## I-covered (3.2 atoms/nm²), Al/Ni-terminated NiAl(110) surface with one H adatom added, surface cell area 0.94 nm²
rev-vdW-DF2 results
net Bader charge on the adsorbate: -0.41 e
work function change on adsorption: -0.04 eV
highest harmonic wavenumber of the adsorbate: 1096 cm-1

## the gas-phase reaction PdCp(allyl) + H2 → Pd(allyl)H + CpH
CCSD(T)//PBE0-D3(BJ) results
remark: not checked against measurements
reaction enthalpy at 298 K: 146.0 kJ/mol

## gas-phase reaction TiCl3(NHEt) → TiCl3(NH2) + C2H4
transition-state theory on CCSD(T)//PBE0-D3(BJ) results
remark: not checked against measurements
log10 of the high-pressure rate constant in s⁻¹ (200 °C): -19.7
log10 of the high-pressure rate constant in s⁻¹ (300 °C): -13.8
log10 of the high-pressure rate constant in s⁻¹ (400 °C): -9.7

## the aqueous cleavage of the Si-O bond of Si(OSiH3)2(OH)-OSiH3 (a cluster model of SiO2) by water (helped by H2PO4⁻), 3 further explicit waters, etchant at 1 mol/L, associative path
ωB97M-V/C-PCM//B3LYP-D4 results
remark: this method missed its lab check
Gibbs energy of the reactant complex relative to the separated reactants (25 °C): 13.7 kJ/mol
Gibbs energy of the first transition state relative to the separated reactants (Si-O forms, 25 °C): 54.1 kJ/mol
Gibbs energy of the first intermediate relative to the separated reactants (adduct, 25 °C): 54.6 kJ/mol
Gibbs energy of the second transition state relative to the separated reactants (H transfer, 25 °C): 52.8 kJ/mol
Gibbs energy of the second intermediate relative to the separated reactants (adduct, 25 °C): 42.6 kJ/mol
Gibbs energy of the third intermediate relative to the separated reactants (adduct, 25 °C): 54.8 kJ/mol

## amorphous-state AlOF, reaction AlBr3* → Al vacancy + AlBr3(g) at a top Al atom (originally bonded to 4 F and 2 O), rebuilt surface geometry, in-plane cell area 1.39 nm²
ωB97M-V//r2SCAN+rVV10 results
remark: not checked against measurements; a state may be metastable; one site of one small amorphous model
desorption energy of the etch product: 4.52 eV

## baddeleyite-type hafnia, strontium at the hafnium position (SrHf)
r2SCAN results
Bader charge of the Sr atom (defect charge +2): 1.63 e
Bader charge of the Sr atom (defect charge 0): 1.58 e
Bader charge of the Sr atom (defect charge -2): 1.57 e

## P substituting for Al at the coincidence interface of NiAl(110) with O-terminated α-quartz SiO2(0001), substituting on the most open Al site, one solute atom per 1.74 nm², matched at 15:8 surface cells, rotated by 30°, SiO2 strained by 2.9% and 0.8%
r2SCAN results
remark: not checked against measurements; an idealized interface, with no sites tried inside the SiO2; the partner has distorted
segregation energy from a substitutional site in bulk NiAl (negative if bound): -1.45 eV

## the reaction SiCl2N(C(CH3)(NCH3))(CH3)* → Me-amd* + SiCl2* on Si-terminated IrSi(011) (axes b < a < c), Me-amd: N,N'-dimethylacetamidinate
RPBE//rev-vdW-DF2 results
activation barrier from the adsorbed reactant: 0.98 eV

## one Rh atom on free-standing monolayer graphene with a single C vacancy at 4% biaxial stretching, at its adsorption site
r2SCAN+rVV10 results
remark: this method missed its lab check
distance from the sheet's mid-plane: 0.98 Å

## CoSi (P213), interstitial H
RPBE results
remark: not checked against measurements
formation energy relative to that of H's most stable site (extreme Co-rich limit, where a native defect costs no energy): 0.40 eV
formation energy relative to that of H's most stable site (extreme Si-rich limit, where a native defect costs no energy): 0.28 eV
formation energy relative to that of H's most stable site (chemical potentials midway between their two extremes): 0.00 eV

## gaseous SiH2Me, name: dihydrido(methyl)silicon
PBE0-D3(BJ)//ωB97X-D3(BJ) results
remark: this method's mean absolute error is over its lab check's limit
adiabatic electron affinity: 1.01 eV

## ordered Hf0.5Zr0.5O2 (No. 7), copper at the hafnium position (CuHf), polar orthorhombic phase, Hf and Zr in alternate (001) planes, charge +1, spin 2, about C1 symmetry, nucleus: Zr with 7 O at 2.04 to 2.30 Å, 3.62 Å from the atom with the most spin
PBEsol on HSE06 geometries results
remark: this charge is never the stable one; a lower, rearranged state exists; not a gapped ground state in this method
net spin on the atom (in its Voronoi cell): 0.005 electrons

## gas-phase ion-pair formation e⁻ + mmp → CH3OCH2C(CH3)2⁺ + O⁻ + e⁻, parent molecule: 1-methoxy-2-methyl-2-propoxyl radical
B2GP-PLYP-D3(BJ)//ωB97X-D3(BJ) results
remark: not checked against measurements
thermochemical threshold energy at 0 K: 9.06 eV

## low-density a-InGaZnO4 model with ρ = 5.24 g·cm⁻³, O atom (bonded to 1 In, 2 Ga and 1 Zn at 1.90 to 2.37 Å), quenched structure 1, no defects
r2SCAN results
remark: such values missed their lab check; a learned potential made the glass
quadrupole coupling C_Q of ¹⁷O: 3.73 MHz
field-gradient asymmetry η: 0.35

## Si0.5Ge0.5(100)-(2×1), with one H on each dimer atom, etch step H2O2(g) → H2O (near the surface, with no covalent bond to it) + O (on its neighbour Si and the site's own Ge), with the surface's Si-Ge (the named bond) parted (the first reaction of H2O2 near the Ge-Si dimer bond of (*Ge)2(*SiH)GeH), 1.22 nm² cell
transition-state theory on r2SCAN+rVV10 results
remark: this method missed its lab check on barriers; another bond may react more easily; one random arrangement of the alloy
log10 of the rate of crossing the barrier in s⁻¹ (from the gas at 1 Torr, per free site, 25 °C): -5.6
log10 of the rate of crossing the barrier in s⁻¹ (from the gas at 1 Torr, per free site, 250 °C): -2.2
log10 of the rate of crossing the barrier in s⁻¹ (from the gas at 1 Torr, per free site, 600 °C): -0.1
log10 of the rate constant of crossing the barrier in s⁻¹ (from the adsorbed state, 25 °C): 0.4
log10 of the rate constant of crossing the barrier in s⁻¹ (from the adsorbed state, 250 °C): 5.3
log10 of the rate constant of crossing the barrier in s⁻¹ (from the adsorbed state, 600 °C): 7.9

## dititanium nitride (Ti2N) (No. 136), aluminum interstitial migration
r2SCAN results
magnetic moment of Al (in the lowest state): 0.0 μB
relaxation volume (in the lowest state): 12.9 Å³
shortest Al-Ti distance (in the lowest state): 2.32 Å
shortest Al-N distance (in the lowest state): 2.66 Å